Calculations on the (001) facet of YSeO3F (P21/c) (film 10.6 angstroms in thickness) with rSCAN (remark: doubtful: it includes the strain energy of another functional's geometry) yield a surface energy of 0.6 J/m².
Experiment gives AlAs (F-43m) a band gap of 2.16 eV (cubic, indirect). With r²SCANh, we obtain for zinc-blende AlAs (F-43m) a calculated widest gap near the Fermi level of 2.262 eV and a calculated gap between filled and empty levels of 2.262 eV.
With AM05, we obtain for Sb replacing P (next to 3 Ru and 6 Zr) in zirconium ruthenium phosphide (ZrRuP) (P31m) (1/9 substitution) (remark: doubtful: the average over energy may be far from the value at the Fermi level itself, and can even change the other way) a density of states within about 0.4 eV of the Fermi level of 0.517 states/eV per atom.
Calculations on Tl2CuCl2Br2 (I4/mmm) with PBEsol+DMFT yield a calculated band gap of 0.0 eV.
Calculations on the (110) facet of Ba3Pd2Ge4 (C2/m) (film 7.9 angstroms in thickness) with HSE yield a density of states within about 0.2 eV of the Fermi level of 0.479 states/eV per atom.
With GGA-PBEsol, we obtain for a film, in (10-11) orientation, of Zn4Al (≈10-Å-thick layer, film plane {733} in the underlying cubic frame, outermost Zn exchanged for Cd) a density of states within about 0.2 eV of the Fermi level of 0.278 states/eV per atom.
Calculations on neutral In on the Ag site in AgInGa2 (P4/mmm) (32-atom simulation cell) with r²SCAN yield a mean outward shift of the defect site's first shell of neighbours of 0.096 Å and a largest shift of a host atom of 0.207 Å.
Calculations on a neutral Te vacancy defect (site 3 of 4) in AuSn3Te4 (R3m) (32-atom simulation cell) with GGA-PBEsol yield a density of states within about 0.4 eV of the Fermi level of 0.333 states/eV per atom.
With r²SCAN+D3(BJ)-ATM, we obtain for Ge replacing P (3-fold site) in Ca3Cu2Zn2P4 (P-3m1) (1/12 substitution) a substitution energy of 1.5 eV.
With mBEEF, we obtain for the (10-10) facet of La2Zn3Al6 (P-62m) (film 13.4 angstroms in thickness) a work function of 3.8 eV.
With MACE-MPA-0 (machine-learned potential), we obtain for the (110) facet of Ti2NbIn (P4/mmm) (film 4.7 angstroms in thickness) a surface energy of 1.5 J/m².
Calculations on Cd replacing Al (4-fold site) in CaAl2SiO6 (Cc) (1/8 substitution) with PBEsol+D3(BJ) (remark: doubtful: it includes the strain energy of another functional's geometry) yield a substitution energy of 8.4 eV.
Calculations on the (001) facet of VPtB (Cmcm) (film 7.3 angstroms in thickness) with SevenNet-0 (machine-learned potential) yield a surface energy of 2.5 J/m².
Calculations on the (101) facet of ZrBi (P4/nmm) (film 13.4 angstroms in thickness) with GGA-PBEsol yield a density of states within about 0.2 eV of the Fermi level of 0.682 states/eV per atom.
Calculations on the (10-10) facet of Ir5Pd (P-3m1) (film 9.4 angstroms in thickness) with GGA-PBEsol yield a density of states within about 0.2 eV of the Fermi level of 1.182 states/eV per atom.
With r²SCAN, we obtain for a film, in (001) orientation, of Mg4Y3Cu2 (roughly 8 angstroms thick, using the ordered phase's crystallographic axes, outermost yttrium atoms replaced by lutetium) (remark: doubtful) a density of states within about 0.2 eV of the Fermi level of 0.626 states/eV per atom.